DFT results

Crystal  Symmetry  System  Method  Remark  Result
AlB2-type NbB2  -  -  GGA-PBEsol  -  density of states within about 0.2 eV of the Fermi energy 0.339 states/eV per atom; mean carrier speed at the Fermi energy 8.182 10⁵ m/s
monoclinic YScAl2N4  C2, monoclinic  -  GGA-PBEsol  -  cell volume per atom 11 A^3/atom
trigonal GeMo3C3Sn  P3m1, trigonal  -  PET-OMat-S (machine-learned potential)  -  bulk modulus K 116 GPa
hexagonal AlSn  P-6m2, hexagonal  -1.5% axial strain in the [0001] direction  r²SCAN  -  density of states within about 0.2 eV of the Fermi energy 0.330 states/eV per atom; uniaxial stress (tension positive) -1.696 GPa
rhombohedral Al2PAs  R3m, rhombohedral  -  GGA-PBEsol  -  Debye temperature derived from elastic moduli 442.9 K
hexagonal WS2  P6_3/mmc, hexagonal  -2.4% axial strain in the [11-20] direction  GFN1-xTB (tight binding)  doubtful  CBM effective mass 0.82 m0
monoclinic Ti6CN5  C2/m, monoclinic  -  PET-OMAD-S (machine-learned potential)  -  lowest zone-centre optic mode frequency (negative when imaginary) 226.6 cm^-1
orthorhombic Pb3Zr2SnO9  Amm2, orthorhombic  -  SevenNet-l3i5 (machine-learned potential)  -  cell volume per atom 15 A^3/atom
Hf4AgZnAl6  C2/m  -  MACE-MPA-0 (machine-learned potential)  without LO-TO splitting  top zone-centre optical mode 416 cm^-1
tetragonal Pb2ZrTiO6  P4/mmm, tetragonal  -  r²SCAN  -  formation enthalpy -2.6 eV per atom
orthorhombic BaSrRu2O6  Amm2, orthorhombic  +0.5% axial strain in the [100] direction  GGA-PBE  -  distance from oxygen to the furthest atom in its first coordination sphere 2.070 angstrom; average lateral strain -0.162 %
monoclinic Bi4O3S3  C2, monoclinic  -  PBE+D3  -  CBM effective mass 0.25 m0